formula, system, functional, remark, lattice thermal conductivity at 300 K for a defect concentration of 1 × 10¹⁷ cm⁻³ [W/m-K], "lattice thermal conductivity κL (300 K, 1e18 defects/cm³) [W/m-K]", κ_lat(300 K) at a defect concentration of 1×10¹⁹ cm⁻³ [W/m-K], "kph (300 K, defect conc. 1e20 cm⁻³) [W/m-K]"
4H-CSi, "point defect K_Si, 4H polytype, quasi-cubic Si site, q = +1, spin moment 2 μB, without phonon-carrier scattering, isotropic average", r2SCAN + T-matrix and Boltzmann transport, this method missed its lab check on dopants that give free carriers; the defect's scattering is probably a little low; leaves out scattering by the defect's spin or reorientation, 425, 399, 311, 162